Computed values

gaseous Pt(CO)2, name: dicarbonylplatinum | CCSD(T)//ωB97X-D3(BJ) (remark: not checked against measurements) | vertical ionization energy 9.01 eV | vertical electron affinity 0.64 eV | adiabatic electron affinity 0.85 eV | anion vertical detachment energy 0.92 eV
gaseous SbHF, name: fluorohydridoantimony | ωB97M-V//ωB97X-D3(BJ) (remark: not checked against measurements) | vertical ionization energy 8.71 eV | adiabatic ionization energy 8.67 eV | vertical electron affinity 1.29 eV | adiabatic electron affinity 1.39 eV | anion vertical detachment energy 1.44 eV
gaseous Sb(NMe2)3, name: tris(dimethylamido)antimony | ωB97M-V//ωB97X-D3(BJ) (remark: not checked against measurements) | vertical ionization energy 7.60 eV | adiabatic ionization energy 7.11 eV
gaseous Ir(CO)(N2), name: carbonyl(dinitrogen)iridium | CCSD(T)//ωB97X-D3(BJ) (remark: not checked against measurements) | vertical ionization energy 8.40 eV | adiabatic ionization energy 8.36 eV
gaseous ZrCpCl2, name: dichloro(cyclopentadienyl)zirconium | ωB97M-V//ωB97X-D3(BJ) (remark: not checked against measurements) | vertical ionization energy 6.97 eV | adiabatic ionization energy 6.91 eV
gaseous GeH2I, name: iodogermyl radical | r2SCAN-D4//ωB97X-D3(BJ) (remark: not checked against measurements) | vertical ionization energy 8.50 eV | adiabatic ionization energy 7.80 eV | adiabatic electron affinity 2.44 eV
gaseous TiH2Cl, name: chlorodihydridotitanium | ωB97M-V//ωB97X-D3(BJ) (remark: not checked against measurements) | vertical ionization energy 9.11 eV | adiabatic ionization energy (the cation is rearranged) 7.41 eV | vertical electron affinity 1.26 eV | adiabatic electron affinity 1.61 eV | anion vertical detachment energy 1.89 eV
gaseous AsH2(OMe), name: methoxyarsine | PBE0-D3(BJ)//ωB97X-D3(BJ) (remark: not checked against measurements) | vertical ionization energy 10.12 eV | adiabatic ionization energy 9.06 eV